DFT results

According to r2SCAN+rVV10, a surface O atom (bonded to Si, and to Si of the adsorbate; 0.9 Å below the adsorbate-free surface's top heavy atom) beside reacted SiF4 (split into F3Si (on O) and F (on Si)) on dried a-SiO2 slab with a free OH coverage of 1.4 nm⁻² and strained Si exposed at the surface (at a coverage of 0.69/nm²) (remark: one small patch, and a learned potential made the glass; the surface is metastable, as it has a lower form; other products may be lower) has an oxygen–silicon bond length of 1.62 angstrom and a distance from surface O to the bonded Si atom of the adsorbate of 1.57 angstrom.